Simulation summary

Q: What does HSE06-D3//r2SCAN+rVV10 give for W(NtBu)2(NMe2)2 adsorbed on dried amorphous SiO2, with strained, exposed Si and 1.4 free OH per nm² (coverage 0.34 per nm², intact) (remark: the same calculation in r2SCAN+rVV10 missed its lab check; one small patch, and a learned potential made the glass; the surface is metastable, as it has a lower form)?
A: The adsorption energy E_ads (negative = exothermic) is -3.23 eV.